Relaxed structures from a DFT study of these cases:
- an O vacancy with added H near the interface of Al2O3 on As-terminated In0.5Ga0.5As(001)
- an O vacancy near the interface of Al2O3 on As-terminated In0.5Ga0.5As(001)

They can include metastable forms and reference structures, such as a clean host or a free molecule. Learned potentials proposed many of the starting structures, and made any amorphous part.

A periodic cell (Al58As56Ga24H5In24O80, charge +1), relaxed in r2SCAN:
247
Lattice="11.849 0 0 0 11.7451 0 -0.5169 -0.4714 31.2563" pbc="T T T"
As 0.974 0.732 0.22
As 4.149 4.679 0.173
As 7.963 2.1 0.252
As 8.133 7.71 0.258
As 10.643 4.759 0.378
H 5.257 5.693 0.417
As 0.661 6.437 0.501
As 3.511 9.332 0.614
As 9.618 9.666 0.658
In 11.807 2.708 1.585
In 5.812 8.68 1.574
Ga 2.67 11.423 1.61
In 5.723 2.891 1.696
Ga 9.011 5.874 1.846
Ga 8.538 11.711 1.76
Ga 2.632 5.648 1.9
In 11.696 8.542 1.906
As 4.121 1.239 3.032
As 10.097 1.328 3.134
As 7.394 4.358 3.128
As 4.194 7.128 3.185
As 7.279 10.113 3.233
As 1.432 4.054 3.313
As 1.41 10.069 3.306
As 10.142 7.2 3.521
Ga 8.692 2.76 4.599
Ga 2.853 2.644 4.693
In 5.715 5.645 4.708
Ga 2.815 8.564 4.687
In 11.594 11.534 4.684
In 5.665 11.585 4.664
In 11.725 5.567 4.799
Ga 8.666 8.66 4.789
As 7.338 1.27 6.106
As 1.434 1.199 6.15
As 4.184 4.108 6.186
As 10.04 4.136 6.188
As 1.47 7.096 6.19
As 7.31 7.122 6.189
As 4.139 10.059 6.17
As 10.059 10.081 6.227
In 11.683 2.669 7.626
Ga 2.803 5.594 7.621
Ga 8.689 5.637 7.642
In 11.682 8.553 7.649
Ga 8.68 11.549 7.622
In 5.767 2.659 7.675
In 5.732 8.589 7.658
Ga 2.763 11.481 7.654
As 4.152 1.181 9.14
As 10.078 1.204 9.098
As 1.426 4.147 9.1
As 7.346 4.154 9.138
As 4.16 7.049 9.087
As 10.069 7.085 9.13
As 1.426 10.007 9.15
As 7.347 10.061 9.108
Ga 2.779 2.674 10.571
Ga 8.725 2.656 10.557
In 5.703 5.584 10.604
In 11.654 5.576 10.589
Ga 2.813 8.487 10.561
Ga 8.702 8.585 10.577
In 5.744 11.452 10.631
In 11.652 11.483 10.596
As 1.409 1.228 12.042
As 1.464 7.007 12.035
As 7.293 7.102 12.026
As 7.363 1.211 12.061
As 4.147 4.086 12.113
As 10.079 4.062 12.062
As 4.202 9.886 12.063
As 10.072 10.018 12.096
Ga 8.635 5.565 13.373
Ga 2.812 11.427 13.368
In -0.085 8.53 13.461
In -0.167 2.645 13.612
In 5.771 2.617 13.589
Ga 2.763 5.539 13.576
Ga 8.711 11.522 13.561
In 5.759 8.454 13.678
As 10.108 6.915 14.77
As 4.161 1.024 14.899
As 1.434 10.107 14.888
As 7.311 4.235 15.022
As 10.073 1.211 15.128
As 1.425 4.087 15.142
As 4.061 6.979 15.149
As 7.373 10.038 15.086
Ga 9.213 8.739 16.042
Ga 2.667 2.288 16.419
Ga 2.773 8.711 16.431
Ga 8.675 2.791 16.47
In 11.568 5.586 16.495
In 5.491 5.306 16.617
In 5.533 11.294 16.621
In -0.173 11.419 16.587
As 0.68 7.81 17.561
H 8.4 0.218 17.773
As 1.912 0.51 17.844
As 7.286 1.24 17.788
As 4.373 3.25 17.863
As 10.619 9.349 17.904
As 9.938 4.374 18.148
As 4.139 9.728 18.187
As 6.712 6.299 18.738
H 0.972 7.578 19.031
Al 2.757 4.04 19.344
Al 5.823 8.453 19.344
O 1.174 4.752 19.688
O 9.556 -0.24 19.756
Al -0.321 3.755 19.832
Al 8.832 5.908 19.835
O 6.78 9.798 20.009
Al 1.511 1.133 20.123
O -0.08 1.998 20.076
O 4.547 0.546 20.246
Al 7.447 1.746 20.186
O 3.546 5.338 20.331
O 9.476 7.411 20.315
Al 10.325 1.064 20.525
Al 4.462 2.205 20.468
O 9.09 2.372 20.54
Al 5.149 6.039 20.528
Al 8.286 10.637 20.521
O 2.607 2.617 20.61
O 6.142 2.885 20.618
Al 5.602 11.049 20.713
Al 1.925 5.966 20.948
O 5.069 7.769 20.918
O 7.165 0.213 21.077
O 1.254 0 21.396
O 2.493 7.595 21.406
O 10.962 4.069 21.522
O 8.48 5.094 21.518
Al 10.073 8.29 21.639
O 0.26 6.528 21.661
O -0.186 9.071 21.912
O 9.145 9.848 21.866
Al 9.235 3.464 21.965
Al 3.886 8.572 22.038
O 4.699 10.226 22.047
O 5.797 5.262 22.153
O 10.491 0.735 22.284
O 4.347 2.776 22.328
Al 6.083 3.383 22.345
O 1.886 4.83 22.386
Al 1.069 7.92 22.469
Al 0.779 10.511 22.454
O 7.733 2.7 22.641
Al 2.632 3.248 22.563
Al 0.099 5.068 22.602
H 5.15 5.502 22.841
Al 8.146 6.122 22.92
O 9.491 7.271 23.048
O 2.1 9.446 23.025
Al 9.781 10.884 23.189
Al 11.374 1.875 23.332
O 1.182 2.516 23.261
O 10.066 3.061 23.612
Al 4.809 11.116 23.61
O 5.886 0.902 23.724
O 4.127 7.82 23.695
Al 7.506 1.538 23.946
O -0.375 10.824 23.855
O 8.506 0.099 23.969
O 3.537 0.626 24.112
O 7.159 7.211 24.074
O 5.993 3.382 24.183
O 1.239 7.391 24.158
O 8.33 4.971 24.333
O 11.427 5.232 24.308
Al 4.609 2.088 24.385
O 6.169 10.149 24.381
O 3.207 3.423 24.537
O 9.117 9.565 24.543
Al 8.911 7.857 24.639
Al 2.639 8.626 24.624
Al 5.475 7.365 24.731
Al 9.964 4.331 24.87
O 3.804 10.073 24.879
O -0.044 1.52 25.032
Al 7.761 10.562 24.973
Al 6.704 4.705 25.078
Al 1.532 2.531 25.155
O 5.176 5.639 25.164
Al 0.852 6.07 25.348
Al -0.105 -0.176 25.433
Al 3.038 -0.177 25.675
O 7.89 1.769 25.749
Al 3.652 4.723 25.747
O 2.546 6.02 25.921
O 1.39 10.842 25.949
O 9.566 7.079 26.002
Al 5.357 9.978 26.012
O 2.459 1.442 26.243
O 4.952 2.103 26.204
O 1.004 3.869 26.175
O 5.406 8.205 26.288
O 9.865 3.522 26.423
O 2.291 8.543 26.366
O 10.314 0.109 26.483
Al 9.524 1.738 26.582
O 7.155 10.366 26.607
O 6.824 4.166 26.714
Al 6.561 2.396 26.757
O 0.336 6.772 26.905
O 4.449 11.258 26.874
Al 10.64 7.624 27.257
O 11.18 9.328 27.282
O 3.539 3.963 27.401
Al 1.172 9.654 27.368
Al 3.517 2.145 27.504
Al 2.181 7.069 27.485
Al 1.139 3.767 27.934
Al 5.251 7.707 28.024
Al 10.642 10.901 28.005
O 3.878 6.619 28.24
Al 9.721 3.775 28.3
Al 6.787 4.923 28.317
Al 7.709 10.104 28.284
O 9.387 2.006 28.35
O 6.912 2.106 28.421
O 6.626 6.656 28.378
O 8.407 8.55 28.409
O 0.487 11.234 28.36
Al 4.768 -0.42 28.643
O 1.867 2.232 28.58
O -0.463 4.191 28.636
O 8.493 4.985 28.726
O 1.723 5.385 28.681
O 1.789 8.526 28.682
O 4.734 9.252 28.738
O 9.07 11.194 28.742
O 10.375 6.835 28.843
O 4.466 1.444 28.871
Al 3.659 4.974 28.953
O 6.558 11.265 29.013
Al 8.465 6.928 29.089
Al 8.013 0.886 29.216
O 5.449 4.189 29.187
O 3.001 11.117 29.181
Al 1.579 0.552 29.346
Al -0.051 5.804 29.342
Al 3.101 9.347 29.582
Al 5.677 2.448 29.707
H 9.54 9.407 30.49

A periodic cell (Al58As56Ga24H5In24O80, charge +1), relaxed in r2SCAN:
247
Lattice="11.849 0 0 0 11.7451 0 -0.5169 -0.4714 31.2563" pbc="T T T"
As 0.94 0.727 0.246
As 7.945 2.118 0.204
As 4.147 4.71 0.185
As 8.129 7.75 0.272
As 10.644 4.806 0.395
H 5.252 5.735 0.393
As 0.662 6.478 0.485
As 9.624 9.703 0.648
As 3.493 9.356 0.656
In 11.809 2.743 1.577
In 5.813 8.719 1.576
Ga 2.664 11.459 1.626
Ga 8.539 0.005 1.739
In 5.738 2.925 1.669
Ga 2.628 5.697 1.892
Ga 9.019 5.913 1.863
In 11.712 8.582 1.889
As 4.134 1.283 3.023
As 10.096 1.367 3.124
As 7.4 4.389 3.123
As 4.202 7.162 3.187
As 7.29 10.152 3.227
As 1.441 4.09 3.305
As 1.411 10.102 3.318
As 10.158 7.253 3.519
Ga 8.702 2.799 4.591
Ga 2.87 2.687 4.682
In 5.729 5.681 4.701
Ga 2.829 8.602 4.684
In 5.68 11.63 4.65
In 11.598 11.58 4.677
In 11.74 5.61 4.784
Ga 8.681 8.707 4.783
As 1.453 1.239 6.14
As 7.355 1.31 6.102
As 4.202 4.147 6.182
As 10.059 4.177 6.176
As 1.488 7.132 6.185
As 7.33 7.161 6.181
As 4.16 10.103 6.159
As 10.076 10.124 6.227
In 11.71 2.717 7.609
Ga 2.827 5.636 7.612
Ga 8.716 5.681 7.629
In 5.758 8.638 7.642
In 11.707 8.598 7.637
Ga 2.789 11.525 7.642
Ga 8.702 11.596 7.614
In 5.793 2.705 7.666
As 4.182 1.225 9.133
As 10.107 1.252 9.086
As 1.454 4.19 9.092
As 7.378 4.198 9.129
As 4.191 7.095 9.072
As 10.1 7.127 9.12
As 1.459 10.046 9.139
As 7.375 10.105 9.099
Ga 8.762 2.706 10.547
Ga 2.849 8.528 10.548
Ga 2.817 2.724 10.556
In -0.161 5.621 10.579
In 5.743 5.641 10.585
Ga 8.735 8.63 10.559
In -0.159 11.532 10.572
In 5.784 11.505 10.619
As 1.444 1.279 12.02
As 1.51 7.04 12.027
As 7.339 7.146 12.019
As 4.249 9.928 12.048
As 7.407 1.26 12.057
As 4.193 4.143 12.093
As 10.113 4.111 12.059
As 10.114 10.062 12.071
Ga 2.856 11.478 13.327
Ga 8.676 5.615 13.377
In -0.05 8.567 13.428
Ga 8.775 -0.174 13.538
In -0.123 2.696 13.598
In 5.835 2.702 13.57
Ga 2.813 5.576 13.571
In 5.805 8.498 13.663
As 4.192 1.112 14.842
As 10.165 6.957 14.77
As 1.465 10.165 14.834
As 7.362 4.299 15.047
As 10.123 1.256 15.118
As 1.479 4.118 15.135
As 4.127 7.016 15.146
As 7.444 10.076 15.064
Ga 9.299 8.795 16.034
Ga 2.809 8.769 16.343
Ga 2.727 2.324 16.427
Ga 8.746 2.841 16.472
In -0.201 5.631 16.486
In 5.655 11.469 16.512
In -0.108 11.468 16.56
In 5.515 5.327 16.66
As 0.762 7.863 17.542
H 8.461 0.285 17.786
As 1.997 0.495 17.83
As 7.354 1.316 17.817
As 4.427 3.265 17.87
As 10.699 9.399 17.896
As 4.253 9.849 18.049
As 10.07 4.358 18.135
Al 6.167 8.609 18.669
As 6.724 6.294 18.836
H 1.074 7.636 19.006
Al 2.891 4.048 19.435
O 1.287 4.734 19.736
O 9.565 11.434 19.74
Al -0.202 3.693 19.843
Al 8.961 5.861 19.798
O -0.027 1.916 20.012
O 6.781 9.68 19.968
Al 1.582 1.085 20.131
O 9.548 7.41 20.207
O 4.456 0.502 20.303
Al 7.45 1.736 20.261
Al 10.373 0.986 20.495
O 9.137 2.286 20.52
O 3.675 5.319 20.483
Al 8.265 10.608 20.491
Al 4.467 2.147 20.626
O 2.653 2.592 20.642
Al 5.518 10.959 20.634
O 6.118 2.847 20.658
Al 5.293 5.988 20.782
O 7.093 0.136 20.995
Al 1.985 5.923 21.028
H 5.902 8.231 21.303
O 1.236 -0.073 21.368
O 8.696 4.994 21.401
O 2.461 7.588 21.414
O 5.099 7.694 21.361
O 11.091 3.907 21.541
Al 9.944 8.231 21.637
O 0.265 6.429 21.705
O 9.067 9.811 21.846
Al 9.309 3.382 21.941
O -0.282 8.997 21.908
O 4.663 10.189 22.045
O 6.222 5.274 22.183
Al 3.715 8.615 22.212
O 10.518 0.654 22.262
O 4.378 2.803 22.404
Al 6.138 3.452 22.39
Al 0.685 10.461 22.423
O 1.945 4.835 22.475
Al 0.987 7.873 22.464
O 7.756 2.626 22.584
Al 0.145 4.957 22.645
Al 2.668 3.261 22.697
Al 7.917 5.886 22.761
O 9.118 7.223 22.925
O 2.053 9.434 22.992
Al 9.719 10.79 23.198
Al 11.389 1.824 23.299
O 1.167 2.526 23.26
O 10.082 2.994 23.612
Al 4.785 11.132 23.604
O 5.884 0.891 23.732
O 3.933 7.802 23.825
Al 7.509 1.523 23.947
O 11.401 10.697 23.86
O 8.476 0.038 23.973
O 3.53 0.641 24.129
O 6.046 3.381 24.226
O 8.327 4.878 24.236
O 1.084 7.498 24.199
O 11.404 5.209 24.32
O 6.965 6.916 24.35
Al 4.632 2.101 24.408
O 6.103 10.12 24.365
O 8.983 9.421 24.495
O 3.157 3.363 24.578
Al 8.706 7.69 24.614
Al 2.51 8.672 24.69
Al 9.921 4.298 24.842
Al 5.244 7.232 24.835
O 3.738 10.076 24.865
O -0.011 1.391 24.962
Al 6.647 4.872 25.029
Al 7.703 10.494 24.953
Al 1.497 2.436 25.186
O 4.978 5.546 25.303
Al -0.149 -0.273 25.416
Al 0.7 6.193 25.361
Al 3.011 -0.2 25.687
O 7.88 1.753 25.734
Al 3.487 4.675 25.799
O 2.362 5.965 25.945
O 9.536 7.014 25.949
O 1.359 10.766 25.933
Al 5.302 9.936 25.996
O 4.924 2.117 26.227
O 0.938 3.702 26.237
O 2.431 1.372 26.296
O 5.284 8.183 26.33
O 9.833 3.502 26.409
O 2.239 8.5 26.426
O 10.292 0.101 26.472
Al 9.492 1.722 26.575
O 7.106 10.3 26.588
Al 6.554 2.479 26.684
O 6.845 4.242 26.663
O 4.417 11.212 26.882
O 0.22 6.794 26.963
Al 10.487 7.647 27.278
O 11.119 9.33 27.274
O 3.429 3.919 27.45
Al 1.116 9.619 27.404
Al 3.485 2.105 27.534
Al 2.088 7.02 27.533
Al 1.092 3.706 27.972
Al 10.609 10.905 27.998
Al 5.168 7.69 28.058
O 9.355 1.987 28.342
O 6.883 2.1 28.349
Al 9.67 3.767 28.272
Al 6.743 4.941 28.284
O 3.807 6.586 28.255
O 8.451 8.509 28.33
Al 7.694 10.061 28.251
O 6.573 6.674 28.422
O 0.454 11.207 28.369
O 1.835 2.188 28.64
O 11.329 4.164 28.656
O 8.441 4.97 28.738
O 1.654 5.369 28.693
O 1.722 8.503 28.734
O 9.032 11.173 28.72
Al 4.738 11.281 28.651
O 4.68 9.229 28.794
O 4.447 1.404 28.888
O 10.302 6.816 28.868
Al 3.609 4.945 28.969
O 6.539 11.225 28.991
O 5.413 4.17 29.144
Al 8.422 6.912 29.113
Al 7.965 0.869 29.161
O 2.962 11.095 29.195
Al -0.114 5.794 29.319
Al 1.544 0.522 29.367
Al 5.675 2.433 29.65
Al 3.042 9.332 29.614
H 9.537 9.43 30.475

A periodic cell (Al58As56Ga24H5In24O80, net moment 1 μB), relaxed in HSE06:
247
Lattice="11.849 0 0 0 11.7451 0 -0.5169 -0.4714 31.2563" pbc="T T T"
As 0.939 0.731 0.215
As 7.961 2.089 0.237
As 4.152 4.703 0.185
As 8.116 7.731 0.264
As 10.637 4.793 0.382
H 5.252 5.728 0.41
As 0.642 6.465 0.487
As 3.463 9.324 0.625
As 9.593 9.676 0.653
In 11.797 2.731 1.564
In 5.784 8.705 1.555
Ga 2.65 11.445 1.598
Ga 8.518 -0.012 1.742
In 5.709 2.915 1.671
Ga 8.997 5.9 1.846
Ga 2.614 5.688 1.88
In 11.681 8.572 1.883
As 4.107 1.274 3.01
As 10.083 1.357 3.11
As 7.372 4.381 3.105
As 4.179 7.16 3.168
As 7.247 10.147 3.206
As 1.409 4.091 3.289
As 1.384 10.099 3.291
As 10.129 7.243 3.507
Ga 8.677 2.794 4.576
In 5.647 11.626 4.642
Ga 2.835 2.686 4.672
In 5.699 5.681 4.684
Ga 2.795 8.6 4.668
In 11.576 11.574 4.665
In 11.709 5.606 4.776
Ga 8.64 8.708 4.766
As 1.406 1.248 6.124
As 7.31 1.319 6.082
As 4.12 10.106 6.14
As 4.163 4.161 6.163
As 10.018 4.184 6.158
As 1.441 7.143 6.168
As 7.27 7.179 6.162
As 10.034 10.134 6.204
In 11.659 2.724 7.599
Ga 2.779 5.651 7.605
Ga 8.66 5.698 7.604
In 5.7 8.649 7.645
In 11.652 8.606 7.622
Ga 2.746 11.534 7.625
Ga 8.655 11.607 7.606
In 5.749 2.721 7.65
As 4.135 1.243 9.102
As 10.053 1.276 9.075
As 1.388 4.211 9.071
As 7.314 4.233 9.104
As 4.121 7.122 9.075
As 10.034 7.144 9.089
As 1.392 10.07 9.107
As 7.312 10.126 9.088
Ga 2.758 2.738 10.529
Ga 8.704 2.752 10.532
In 11.607 5.64 10.554
In 5.685 5.673 10.581
Ga 2.751 8.557 10.553
Ga 8.671 8.645 10.554
In 5.732 11.545 10.614
In 11.635 11.549 10.557
As 1.365 1.317 11.999
As 7.347 1.326 12.032
As 1.347 7.099 12.016
As 7.278 7.168 12.012
As 4.162 9.985 12.011
As 10.059 10.091 12.042
As 10.059 4.142 12.059
As 4.114 4.165 12.052
Ga 2.767 11.524 13.324
Ga 8.63 5.648 13.405
Ga 8.739 -0.112 13.495
Ga 2.664 5.587 13.482
In -0.213 8.585 13.509
In -0.191 2.712 13.611
In 5.768 2.759 13.556
In 5.727 8.568 13.614
As 4.129 1.169 14.817
As 1.389 10.18 14.83
As 3.991 7.029 14.948
As 9.958 7.064 14.875
As 7.385 10.185 14.927
As 7.284 4.343 15.047
As 10.108 1.248 15.147
As 1.376 4.167 15.138
Ga 8.762 8.68 16.334
Ga 2.812 8.778 16.268
Ga 2.746 2.433 16.426
Ga 8.677 2.852 16.447
In 5.6 11.456 16.408
In 11.524 5.707 16.472
In 5.48 5.602 16.583
In -0.118 11.433 16.645
As 0.712 7.902 17.503
As 6.532 7.851 17.544
H 8.398 0.281 17.764
As 2.096 0.498 17.811
As 7.288 1.315 17.784
As 4.513 3.431 17.804
As 10.607 9.374 17.948
As 4.614 9.499 17.863
As 9.955 4.479 18.202
H 1.04 7.596 18.948
Al 2.963 4.002 19.451
O 9.631 -0.181 19.73
H 6.554 5.684 19.726
O 1.38 4.725 19.754
Al -0.181 3.803 19.854
Al 6.824 8.03 19.922
O 0.005 2.017 19.966
Al 1.567 1.096 20.088
Al 9.276 5.955 20.105
O 6.914 9.779 20.122
Al 7.485 1.815 20.2
O 4.55 0.44 20.294
Al 10.416 1.107 20.507
O 9.153 2.39 20.522
O 8.458 7.519 20.519
Al 8.354 10.757 20.515
O 3.775 5.213 20.556
Al 4.509 2.065 20.696
O 2.726 2.542 20.653
O 6.12 2.864 20.694
Al 5.663 10.961 20.687
Al 5.424 5.783 20.86
O 7.172 0.257 21.016
Al 2.121 5.898 21.059
O 5.456 7.561 21.065
O 1.147 -0.064 21.301
O 2.653 7.578 21.412
O 11.141 3.938 21.583
O 8.733 5.025 21.56
O 0.434 6.443 21.642
Al 9.867 8.271 21.623
O 9.145 9.907 21.848
O -0.286 8.955 21.87
Al 9.337 3.395 22.005
Al 4.144 8.391 22.01
O 4.765 10.106 22.022
O 10.51 0.784 22.279
Al 6.186 3.393 22.443
O 6.244 5.2 22.372
Al 1.101 7.915 22.404
Al 0.664 10.456 22.383
O 4.424 2.719 22.461
O 1.996 4.792 22.503
O 7.804 2.621 22.638
Al 0.204 5.029 22.639
Al 2.718 3.224 22.718
Al 7.927 5.977 22.871
O 9.312 7.21 22.98
O 1.961 9.457 23.034
Al 9.745 10.866 23.217
Al 11.416 1.885 23.338
O 1.246 2.459 23.305
Al 4.809 11.035 23.597
O 5.905 0.803 23.738
O 10.114 3.058 23.66
O 4.126 7.784 23.708
O 11.42 10.784 23.828
O 8.485 0.061 23.999
Al 7.492 1.524 23.99
O 3.556 0.565 24.118
O 1.258 7.362 24.103
O 7.102 7.119 24.206
O 6.116 3.214 24.29
O -0.386 5.22 24.324
Al 4.652 1.997 24.423
O 8.323 4.922 24.352
O 6.146 10.068 24.379
O 9.062 9.483 24.504
O 3.238 3.337 24.599
Al 8.828 7.758 24.606
Al 2.6 8.622 24.565
Al 5.412 7.236 24.773
Al 9.963 4.349 24.884
O 3.785 10.02 24.853
O -0.025 1.452 25.018
Al 7.731 10.495 24.959
Al 6.693 4.683 25.08
Al 1.544 2.434 25.199
O 5.126 5.531 25.248
Al 0.838 6.136 25.322
Al -0.114 -0.236 25.404
Al 3.039 -0.249 25.671
O 7.915 1.713 25.784
Al 3.613 4.655 25.791
O 2.495 5.945 25.937
O 1.374 10.784 25.931
O 9.591 7.033 25.952
Al 5.339 9.891 25.997
O 4.96 2.019 26.247
O 1.014 3.727 26.232
O 2.475 1.347 26.276
O 5.346 8.133 26.309
O 2.258 8.484 26.321
O 9.869 3.504 26.431
O 10.336 0.084 26.484
Al 9.543 1.714 26.584
O 7.134 10.287 26.594
Al 6.575 2.38 26.742
O 6.835 4.143 26.728
O 0.321 6.752 26.91
O 4.434 11.156 26.876
Al 10.607 7.592 27.241
O 11.166 9.291 27.27
Al 1.157 9.595 27.339
O 3.532 3.896 27.437
Al 3.522 2.077 27.524
Al 2.171 7.027 27.47
Al 1.132 3.692 27.968
Al 5.226 7.654 28.041
Al 10.65 10.867 27.991
O 3.853 6.565 28.247
Al 9.71 3.747 28.292
Al 6.775 4.885 28.328
Al 7.712 10.055 28.26
O 9.394 1.973 28.352
O 6.918 2.064 28.408
O 6.608 6.618 28.412
O 8.418 8.501 28.389
O 0.493 11.167 28.366
O 1.877 2.166 28.613
Al 4.772 11.26 28.639
O -0.474 4.139 28.66
O 8.48 4.951 28.742
O 1.706 5.324 28.696
O 1.798 8.487 28.654
O 9.071 11.152 28.718
O 10.359 6.79 28.825
O 4.728 9.194 28.775
O 4.475 1.377 28.886
Al 3.637 4.924 28.962
O 6.567 11.212 29.001
Al 8.454 6.89 29.092
Al 8.016 0.845 29.19
O 5.447 4.136 29.202
O 3.008 11.074 29.196
Al 1.58 0.493 29.348
Al -0.064 5.765 29.323
Al 3.087 9.308 29.582
Al 5.691 2.394 29.683
H 9.495 9.421 30.481

A periodic cell (Al58As56Ga24H5In24O80, net moment 1 μB), relaxed in HSE06:
247
Lattice="11.849 0 0 0 11.7451 0 -0.5169 -0.4714 31.2563" pbc="T T T"
As 0.952 0.743 0.212
As 7.969 2.103 0.217
As 4.166 4.714 0.18
As 8.117 7.73 0.261
As 10.639 4.797 0.374
H 5.263 5.742 0.408
As 0.643 6.469 0.468
As 3.482 9.343 0.623
As 9.594 9.677 0.649
In 11.802 2.74 1.561
In 5.796 8.711 1.557
Ga 2.661 11.458 1.597
Ga 8.525 -0.005 1.732
In 5.718 2.924 1.66
Ga 9.002 5.904 1.845
Ga 2.616 5.698 1.868
In 11.685 8.573 1.873
As 4.115 1.286 3.011
As 10.085 1.364 3.107
As 7.375 4.385 3.106
As 4.179 7.168 3.165
As 7.253 10.159 3.207
As 1.412 4.103 3.286
As 1.386 10.105 3.283
As 10.133 7.251 3.506
Ga 8.678 2.798 4.577
In 5.647 11.631 4.643
Ga 2.836 2.695 4.67
In 5.697 5.685 4.681
Ga 2.793 8.606 4.666
In 11.576 11.576 4.661
In 11.709 5.612 4.775
Ga 8.642 8.714 4.765
As 1.404 1.254 6.123
As 7.309 1.324 6.087
As 4.117 10.112 6.142
As 4.161 4.168 6.167
As 10.017 4.191 6.162
As 1.439 7.149 6.171
As 7.268 7.184 6.162
As 10.033 10.14 6.208
In 11.656 2.726 7.6
Ga 2.775 5.655 7.609
Ga 8.655 5.703 7.608
In 11.648 8.609 7.625
In 5.696 8.652 7.646
Ga 2.741 11.539 7.627
Ga 8.651 11.611 7.61
In 5.744 2.725 7.654
As 4.128 1.248 9.11
As 10.048 1.28 9.081
As 1.382 4.214 9.076
As 7.307 4.236 9.111
As 4.117 7.126 9.082
As 10.027 7.151 9.097
As 1.386 10.075 9.114
As 7.305 10.13 9.095
Ga 2.748 2.74 10.538
Ga 8.695 2.753 10.538
In 11.598 5.641 10.558
In 5.677 5.676 10.589
Ga 2.743 8.558 10.559
Ga 8.663 8.65 10.564
In 5.722 11.545 10.621
In 11.628 11.551 10.565
As 1.354 1.319 12.013
As 7.339 1.327 12.043
As 1.337 7.098 12.024
As 7.27 7.17 12.024
As 4.151 9.986 12.022
As 10.048 4.144 12.068
As 4.101 4.17 12.064
As 10.05 10.098 12.057
Ga 2.753 11.521 13.336
Ga 8.622 5.65 13.417
Ga 8.726 -0.109 13.514
Ga 2.648 5.59 13.5
In 11.624 8.581 13.517
In -0.207 2.716 13.623
In 5.753 2.758 13.561
In 5.716 8.569 13.625
As 4.121 1.164 14.825
As 1.37 10.176 14.845
As 9.95 7.062 14.893
As 7.38 10.178 14.945
As 3.978 7.033 14.963
As 7.255 4.357 15.058
As 10.092 1.263 15.179
As 1.356 4.164 15.157
Ga 2.804 8.783 16.284
Ga 2.734 2.423 16.432
Ga 8.748 8.666 16.359
In 5.598 11.458 16.418
Ga 8.605 2.845 16.453
In 11.508 5.707 16.501
In 5.45 5.604 16.613
In -0.134 11.429 16.668
As 0.706 7.897 17.528
As 6.543 7.835 17.579
H 8.396 0.277 17.77
As 2.092 0.475 17.809
As 7.278 1.3 17.822
As 4.474 3.436 17.814
As 4.616 9.499 17.873
As 10.591 9.355 17.981
As 9.914 4.536 18.261
H 1.043 7.595 18.972
Al 2.891 3.972 19.449
H 6.224 5.571 19.595
O 9.61 -0.232 19.751
O 1.296 4.691 19.752
O -0.02 1.962 19.942
Al -0.238 3.742 19.876
Al 6.612 7.997 19.986
Al 1.564 1.074 20.085
Al 9.057 5.977 20.13
O 6.892 9.722 20.182
O 4.56 0.422 20.289
Al 7.478 1.77 20.254
Al 10.402 1.058 20.519
O 9.153 2.346 20.527
O 2.697 2.513 20.625
O 3.65 5.165 20.581
Al 8.353 10.684 20.55
Al 4.484 2.048 20.696
O 6.102 2.818 20.692
Al 5.654 10.941 20.724
Al 5.281 5.772 20.854
O 7.891 7.141 20.881
O 7.181 0.2 21.049
O 5.211 7.555 21.027
Al 2.016 5.863 21.051
O 1.207 -0.073 21.324
O 2.551 7.53 21.416
O 11.144 3.853 21.617
O 8.775 4.954 21.562
O 0.318 6.438 21.669
Al 10.059 8.239 21.664
O 9.208 9.829 21.843
O -0.184 8.989 21.903
Al 9.326 3.346 22.022
Al 3.991 8.424 22.04
O 4.725 10.105 22.04
O 10.527 0.765 22.291
O 6.199 5.199 22.305
O 4.39 2.72 22.45
Al 6.174 3.402 22.42
Al 0.761 10.458 22.423
O 1.914 4.788 22.518
Al 1.098 7.872 22.459
O 7.78 2.579 22.61
Al 7.879 6.132 22.636
Al 2.698 3.247 22.745
Al 0.128 5.012 22.661
O 9.439 7.187 22.968
O 2.057 9.412 23.035
Al 9.783 10.816 23.224
O 1.249 2.436 23.331
Al 11.403 1.893 23.353
Al 4.805 11.027 23.61
O 5.897 0.795 23.728
O 10.074 3.037 23.685
O 4.1 7.771 23.721
O -0.377 10.783 23.838
O 8.495 0.017 23.97
Al 7.5 1.478 23.961
O 3.554 0.561 24.124
O 7.117 7.209 24.073
O 1.241 7.348 24.152
O 6.1 3.224 24.259
O 8.3 4.992 24.288
O 11.433 5.203 24.346
Al 4.652 2.001 24.404
O 6.153 10.062 24.377
O 9.099 9.453 24.496
O 3.24 3.364 24.596
Al 8.859 7.712 24.559
Al 2.625 8.59 24.609
Al 5.453 7.272 24.725
Al 9.893 4.382 24.864
O 3.794 10.016 24.879
Al 7.752 10.453 24.946
Al 6.711 4.691 25.02
O -0.05 1.476 25.051
Al 1.536 2.453 25.21
O 5.163 5.565 25.213
Al -0.1 -0.224 25.418
Al 0.84 6.067 25.356
Al 3.049 -0.241 25.681
O 7.927 1.707 25.746
Al 3.656 4.684 25.778
O 2.521 5.958 25.945
O 1.386 10.793 25.947
O 9.583 7.021 25.952
Al 5.355 9.9 26.003
O 4.967 2.028 26.227
O 1.019 3.775 26.223
O 2.476 1.365 26.272
O 5.375 8.135 26.288
O 9.849 3.524 26.412
O 2.265 8.489 26.352
O 10.33 0.069 26.475
Al 9.562 1.721 26.546
O 7.153 10.289 26.587
Al 6.59 2.388 26.702
O 6.842 4.151 26.683
O 0.326 6.731 26.934
O 4.453 11.177 26.874
Al 10.61 7.587 27.229
O 11.174 9.285 27.274
O 3.554 3.91 27.421
Al 1.162 9.6 27.358
Al 3.539 2.094 27.509
Al 2.182 7.027 27.484
Al 1.141 3.709 27.965
Al 5.243 7.659 28.021
Al 10.648 10.864 27.986
O 3.87 6.573 28.248
O 9.41 1.975 28.321
Al 9.715 3.753 28.262
Al 6.786 4.884 28.288
Al 7.714 10.065 28.259
O 6.931 2.075 28.373
O 6.619 6.617 28.392
O 8.408 8.511 28.403
O 0.491 11.174 28.368
O 1.883 2.181 28.601
O -0.471 4.152 28.644
Al 4.781 11.278 28.633
O 8.484 4.948 28.726
O 1.724 5.328 28.697
O 1.801 8.488 28.674
O 9.076 11.157 28.719
O 10.35 6.799 28.818
O 4.739 9.2 28.755
O 4.483 1.393 28.877
Al 3.66 4.929 28.954
O 6.572 11.229 28.992
Al 8.45 6.892 29.079
Al 8.032 0.862 29.164
O 5.464 4.144 29.183
O 3.014 11.082 29.183
Al 1.585 0.504 29.339
Al -0.06 5.783 29.294
Al 3.104 9.314 29.576
Al 5.713 2.403 29.658
H 9.489 9.422 30.476
